DFT results

crystal	symmetry	system	method	average nearest-neighbor distance [angstrom]	slab thickness d between the centres of the outermost atoms [angstrom]	separation of the closest pair of atoms [angstrom]
InAl3P3As	Cm	(010) surface, 9.9 Å film	HSE06 hybrid DFT	2.377	8.526	2.312
hexagonal MoPt3Ni3 intermetallic	No. 176	(0001) surface plane, 10.7 Å slab	r2SCAN meta-GGA	2.524	8.704	2.462